{"formula": "Bi7Gd17O36", "sg": "#156", "xc": "r²SCAN", "volume [Å³/atom]": 14.6}
{"formula": "Al2Ga4O9", "sg": "#12", "case": "carriers: electrons", "xc": "HSE06 with spin-orbit coupling where it matters, at 300 K", "density-of-states mass of the electrons in HSE06 [mₑ]": 0.32}
{"formula": "Sc2GaSi2", "sg": "P4/mbm", "case": "(310) surface", "xc": "r²SCAN", "surface energy [J/m2]": 1.12}
{"formula": "HgIn2Te2", "sg": "P21/m", "case": "(001) surface", "xc": "r2SCAN+rVV10", "surface energy [J/m2]": 0.37}
{"formula": "Ga2HgO4", "sg": "#227", "xc": "HSE", "volume [Å³/atom]": 11.7}
{"formula": "AuSrKTe", "sg": "#123", "xc": "r2SCAN+rVV10", "net magnetic moment [μB/atom]": 0.00}
{"formula": "Zr8B5AsN4", "sg": "#194", "xc": "r²SCAN", "energy above competing phases [meV/atom]": 135, "cohesive energy [eV/atom]": 6.82, "states at Fermi level [per eV per atom]": 0.18}
{"formula": "Al31ZnIr32", "sg": "#160", "xc": "r²SCAN", "formation energy [eV/atom]": -0.96}
{"formula": "InHg2LiTe4", "sg": "#121", "xc": "r2SCAN+rVV10", "net magnetic moment [μB/atom]": 0.00}
{"formula": "Ga3Zr", "sg": "#139", "xc": "r²SCAN", "shear modulus [GPa]": 63, "Young's modulus [GPa]": 157}
{"formula": "Ru2NbO6", "sg": "P-421m", "xc": "r²SCAN", "formation energy [eV/atom]": -1.78}
{"formula": "Sc2CoNi2Si", "sg": "Amm2", "xc": "r²SCAN", "density [g/cm³]": 5.98, "energy above competing phases [meV/atom]": 9, "cohesive energy [eV/atom]": 5.10, "states at Fermi level [per eV per atom]": 0.53}